{"compound": "Ga-Zn-O in the amorphous phase (Ga:Zn at. ratio 1:1)", "system": "Zn atom (neighbours O at 1.94, 1.96, 1.96 and 1.96 Å; nearest metal Ga at 3.11 Å; 3.59 Å from the defect) at an O vacancy (charge +2; the missing O was bonded to 2 Ga and 1 Zn; nearest metals Ga at 2.0 Å, Ga at 2.1 Å, Zn at 2.1 Å, Ga at 2.2 Å and Ga at 3.2 Å)", "method": "LAK on r2SCAN geometries", "remark": "such values missed their lab check; a learned potential made the glass; includes a lasting rearrangement of the glass", "quadrupole coupling C_Q of ⁶⁷Zn [MHz]": -9.5, "field-gradient asymmetry η": 0.54}
{"compound": "In-Zn-O in the amorphous phase (In:Zn at. ratio 1:3)", "system": "Zn atom (bonded to 4 O; 3.25 Å from the defect) at an O vacancy holding two H (charge 0; as two H on metals; the missing O was bonded to 1 In and 3 Zn; nearest metals In at 2.0 Å, Zn at 2.1 Å, Zn at 2.1 Å, Zn at 2.3 Å and In at 3.3 Å)", "method": "HSE06 on r2SCAN geometries", "remark": "such values missed their lab check; a learned potential made the glass", "quadrupole coupling C_Q of ⁶⁷Zn [MHz]": -13.2}
{"compound": "In-Zn-O in the amorphous phase (In:Zn at. ratio 2:1)", "system": "Zn atom (bonded to 5 O; to 4 O without the defect; 2.42 Å from the defect) at interstitial H (charge +1; as a hydroxyl; nearest metals Zn at 2.4 Å, In at 2.6 Å, In at 2.8 Å, In at 2.8 Å and In at 3.4 Å)", "method": "HSE06 on r2SCAN geometries", "remark": "such values missed their lab check; a learned potential made the glass; includes a lasting rearrangement of the glass", "quadrupole coupling C_Q of ⁶⁷Zn [MHz]": 18.3}
{"compound": "Ga-Zn-O in the amorphous phase (Ga:Zn at. ratio 1:5)", "system": "Zn atom (bonded to 5 O at 1.93 to 2.49 Å), quenched, defect-free, sample ID 7", "method": "r2SCAN meta-GGA", "remark": "such values missed their lab check; a learned potential made the glass", "quadrupole coupling C_Q of ⁶⁷Zn [MHz]": -29.0, "field-gradient asymmetry η": 0.72}